According to r²SCAN+rVV10 with HSE06 band edges, Mo$_\text{Sb}$ in BiSbTe$_3$ in P2/m (an ordered alloy, in the growth that favours it most, with chemical potentials relative to the elements of -0.48 eV for Mo and 0 eV for Sb) (remark: an unsure finite-size correction; not checked against measurements) has a formation energy at the VBM for charge state +3 of 1.50 eV, a formation energy at the VBM for charge state 0 of 0.98 eV and a formation energy with the Fermi level at midgap of 0.98 eV.
At the DD-PBE0 on HSE06 geometries level, Li on Ga's site next to interstitial Li in wurtzite GaN in P63mc (charge 0, spin 1/2, about Cs symmetry, nucleus: Ga with 4 N at 1.94 to 1.95 Å, 4.36 Å from the atom with the most spin, mean of 2 alike) shows a ⁶⁹Ga quadrupolar coupling constant C$_Q$ of 3.47 MHz and an atomic spin population (Voronoi partitioning) of 0.001 electrons.
According to HSE06-D3(BJ)//r²SCAN+rVV10, the reaction O-H* + BCl3 → O-BCl2* + HCl (first ligand exchange) on hydroxylated wurtzite ZnO(10-10), with 3.0 terminal OH, 3.0 bridging OH and 3.0 H2O per nm² (1.34 nm² cell) (remark: r2SCAN+rVV10 missed its lab check on barriers; other bonds change too; the products lie above the transition state; the saddle covers only part of the step) has an activation energy with respect to the adsorbed reactant of 0.51 eV and an apparent activation energy (TS relative to the separated reactants) of -1.46 eV.
According to RPBE ΔSCF on r²SCAN+rVV10 geometries, a surface Ni atom (bonded to 4 Si, and to Cl and W of the adsorbate; 0.2 Å above the adsorbate-free surface's top heavy atom) beside intact adsorbed WCl5 on bare NiSi(010), in the setting Pnma, whose b is the shortest axis (coverage 0.89 per nm²) (remark: its lab check passed, but had no case like this; the thin slab distorts; the surface is metastable, as it has a lower form; at best metastable, as a reacted form is lower) has a Ni 2p3/2 CLS relative to the substrate component of -0.77 eV.
At the r²SCAN+rVV10 level, one Y atom on free-standing monolayer 1T-HfSe2 with two Se vacancies, one in each face and as close as they can be (at the transition state for passing through) (remark: the spin state depends on the k-mesh) shows an atomic moment of yttrium by Hirshfeld analysis of 0.28 μ_B and a total spin moment of the cell of 1 μ_B.
At the r²SCAN level, Be$_\text{B}$-H$_\text{i}$ in cubic boron arsenide in F$\bar{4}$3m (charge 0, Cs symmetry, local vibrational mode: the 3rd highest of 5) (remark: may lie within the host's longitudinal optical band) shows a harmonic vibrational wavenumber of 750 cm⁻¹, an ω$_{harm}$ (64-site cell, 1 k-point) of 756 cm⁻¹ and a harmonic frequency with the defect's H replaced by D of 745 cm⁻¹.
According to r²SCAN+rVV10, the WN(0001)/w-Zn$_{0.67}$Mg$_{0.33}$O(0001)/WN(0001) junction in short circuit with N termination of both electrodes (8 cation planes thick, ordered alloy with zigzag chains of the rarer cation, NiAs-type WN strained to fit the film, abrupt single-domain model) (remark: the same calculation in HSE06 missed its lab check; an electrode reconstructed; carriers spilled into the film in r2SCAN+rVV10, so barriers and fields reflect a pinned band edge, not the interface) has a Φ$_n$ (P pointing away from the interface) of 2.25 eV, an electron Schottky barrier height with polarization pointing toward the interface of 1.73 eV, a Φ$_p$ (P pointing away from the interface) of -0.09 eV and a p-type SBH (polarization into the interface) of 0.43 eV.
At the PBEsol on HSE06 geometries level, Co$_\text{Sn}$ in tetragonal rutile stannic oxide (charge -1, spin 2, about D2h symmetry, nucleus: Co with 6 O at 2.01 to 2.04 Å, part of the defect and with the most spin) shows an atomic spin population (Voronoi partitioning) of 2.953 electrons.
At the PBEsol level, the band of the twist of NH2 bonded to Hf and Si (mixed with the rock of NH2 bonded to Hf and Si; one mode per cell) at the reacting site after the step N-Hf(NH2)(NEtMe)2* + NH3 → N-Hf(NH2)2(NEtMe)* + HNEtMe (earlier: Hf(NEtMe)4 binds at N-H and loses NEtMe as HNEtMe, then NH3 replaces the grafted group's NEtMe with NH2, releasing HNEtMe) on (0001) face of beta-Si$_3$N$_4$ carrying 6.0 NH$_2$ sites and 6.0 NH sites per nm² (1.5 nm² cell) (remark: not checked against measurements; the product may have lower forms; rough, from few k-points) shows an infrared intensity per cell, sum of the two in-plane polarizations of 220 km/mol.
According to harmonic transition-state theory on rev-vdW-DF2, the dissociation of adsorbed SiH$_4$ to adsorbed SiH$_3$ and H on Ru(10$\bar{1}$5) with 1.8 preadsorbed acetylacetonate ligands per nm² (1.69 nm² cell, acac: acetylacetonate) (remark: this method missed its lab check on clean surfaces' barriers; an adsorbed state may be short-lived; it may split as it lands) has a lg(k$_{fwd}$/s⁻¹) at 200 °C of 12.9, a lg(k$_{fwd}$/s⁻¹) at 300 °C of 12.9 and a lg(k$_{fwd}$/s⁻¹) at 400 °C of 12.9.
According to ωB97M-V/C-PCM//B3LYP-D4, the aqueous cleavage of the Ga-P bond of Ga(OH)2(H2O)-PH2 (a cluster model of GaP) by HBr (3 further explicit waters, etchant at 1 mol/L, its parts already together, a path on which the metal first binds the new group) (remark: this method missed its lab check; the vibrations don't confirm a saddle; includes the metal's uptake of water; the metal may hold too few waters) has a Gibbs free energy change at 25 °C from the separated reactants to transition state 1 (Ga-Br bond-forming step) of -35.5 kJ/mol.
At the r²SCAN level, Sb substitution for Si at the (103)[010] symmetric tilt GB in C11b-type MoSi$_2$ (most stable site, one solute atom per 0.99 nm²) shows a shortest Sb–Mo interatomic distance involving the solute of 2.65 Å, a shortest Sb–Si interatomic distance involving the solute of 2.71 Å, a Bader charge of the Sb solute of -0.08 e and a Voronoi volume of the Sb solute of 14.7 Å^3.
At the HSE06 level, a Ge vacancy near the interface of HfO$_2$/SiO$_2$ on Si$_{0.75}$Ge$_{0.25}$(001) pseudomorphically strained to Si (1.7 Å into the Si0.75Ge0.25 from interface 4, the lower (001) face of Si0.75Ge0.25 against SiO2, at a site bonded to 4 Si) (remark: one site in one model; one charge is only metastable; the defect moves or rebonds away from this site; includes a wider rearrangement of the stack; this method missed its lab check; includes rebonding) shows a trap energy E$_T$ − E$_v$ in Si$_{0.75}$Ge$_{0.25}$ band-edge reference, vertical transition -2 → -1 of 0.52 eV, an E(q = -1, geometry of q = -2) − E(q = -1, relaxed geometry) of 0.68 eV and a ΔQ (-1/-2) of 10.9 amu^½ Å.
At the HSE06 ΔSCF on r²SCAN geometries level, Ga$_\text{Hf}$-Ti$_\text{Hf}$ in ordered Hf$_{0.5}$Zr$_{0.5}$O$_2$ in Pc (polar orthorhombic phase, Hf and Zr in alternate (001) planes, charge -1, atom: Ga with 6 O at 1.91 to 2.35 Å, part of the defect) (remark: such values missed their lab check, which had only other elements) shows a Ga 2p BE shift referenced to the gallium-on-hafnium defect with charge -1 of 0.10 eV.
According to PBEsol, a 5-atom Ni cluster on Si(111), with one CH3 on each top Si atom (unreacted with the surface) (remark: the same calculation in r2SCAN+rVV10 missed its lab check; an atom lies within the surface; the lowest form lies wholly beneath the top layer; a larger cell may hold a lower, longer shape; the flat form isn't level) has an energy change on going from the flat-lying to the heaped or upright form of -0.20 eV.
According to harmonic transition-state theory on r²SCAN+rVV10//rev-vdW-DF2, the reaction Ir(acac)* + O* → Ir(CH$_3$C(O)CHC(CH$_2$)O)* + OH* on Ir(100) (acac: acetylacetonate) (remark: the same calculation in rev-vdW-DF2 missed its lab check on barriers) has a log10(k$_f$/s⁻¹) at 200 °C, per site at unit coverages of 3.7, a log10(k$_f$/s⁻¹) at 300 °C, per site at unit coverages of 5.2, a log10(k$_f$/s⁻¹) at 400 °C, per site at unit coverages of 6.3 and a log10 of the reverse reaction rate per site in s⁻¹ at unit coverages and 300 °C of -0.4.
According to r²SCAN+rVV10 with HSE06 band edges, Si on Mg's site in Mg3CdTe4 in P-43m (an ordered alloy) (remark: a charge may not be stable; a further charge may be stable) has a minimum stable charge q$_{min}$ of -1 e.
At the HSE06 on r²SCAN geometries level, a hydroxyl's O at an O vacancy holding two H (charge +2) in amorphous 1:3:6 indium-gallium-zinc oxide (remark: such values missed their lab check; a learned potential made the glass; some sites aren't minima in HSE06; some sites include a lasting rearrangement of the glass) shows a site-averaged magnitude of C_Q for ¹⁷O (8 sites) of 5.57 MHz, a lowest absolute value of C_Q(¹⁷O) across 8 sites of 4.41 MHz, a maximum absolute nuclear quadrupole coupling constant C_Q of oxygen-17 among 8 sites of 7.56 MHz and a spread (1 s.d.) in the absolute value of the nuclear quadrupole coupling constant C_Q of ¹⁷O among 8 sites of 1.18 MHz.
According to DD-PBE0 on HSE06 geometries, C on Al's site next to Si on Al's site in alpha-Al2O3 in R-3c (charge +1, spin 1/2, about C3 symmetry, nucleus: Al with 6 O at 1.82 to 2.17 Å, 3.0 Å from the atom with the most spin, mean of 3 alike) (remark: the isotropic part lacks core polarization) has an isotropic component of the aluminum-27 hyperfine interaction of 5.22 MHz and a ²⁷Al dipolar hyperfine coupling b (A$_∥$ = a$_{iso}$ + 2b) of 1.14 MHz.
According to rev-vdW-DF2, an ordered monolayer of the carboxylic acid C7H6O2 (R-COOH → RCOO* + ½ H2, R = phenyl) on bare (111)-oriented aluminum surface (4.15 molecules per nm², 2 per cell) (remark: this kind of calculation missed its lab check; such changes were mostly too negative; a thicker slab binds a little more weakly) has a work function change upon coating of -1.55 eV.
At the r²SCAN ΔSCF on r²SCAN+rVV10 geometries level, a Si atom (bonded to 3 O and C) of intact adsorbed (3-aminopropyl)triethoxysilane on bare (111)-oriented copper surface (coverage 0.67 per nm²) (remark: its lab check passed, but had no case like this; the hole is probably overscreened in this small cell) shows a BE(Si 2p3/2) relative to the Fermi edge with single-line experimental calibration of 101.94 eV.
At the r²SCAN+rVV10 with HSE06 band edges level, Cr$_\text{i}$ in rhombohedral bismuth(III) selenide (in the growth that favours it most, with chemical potentials relative to the elements of -1.02 eV for Cr) (remark: a lower state may be missing; not checked against measurements) shows a formation energy at the VBM for charge state +4 of 0.22 eV, a formation energy at the VBM for charge state +3 of -0.58 eV, a formation energy at the VBM for charge state +2 of -0.20 eV, a formation energy at the VBM for charge state +1 of 0.56 eV and a formation energy with the Fermi level at midgap of 0.61 eV.
According to r²SCAN+rVV10, Ca-substituted ZnO in the layered hexagonal phase, kept flat, with Ca at 25% cation-site occupancy (clamped to the wurtzite phase's (0001) plane at 0% biaxial strain, one quasi-random Zn36Ca12O48 cell) (remark: not checked against measurements) has a lattice parameter a of 3.370 Å and a c-axis lattice constant of 4.779 Å.
According to r²SCAN+rVV10//rev-vdW-DF2, solid Cu(C7H11N2)(C6H12) (C7H11N2 has SMILES CC([NH-])=CC1=NCCC1, C6H12 has SMILES C=CC(C)(C)C) (molecular crystal, space group P212121, 4 formula units per primitive cell) (remark: the same calculation in rev-vdW-DF2 missed its lab check on differences between like compounds) has a Δ$_{sub}$H at 298 K of 113.9 kJ/mol.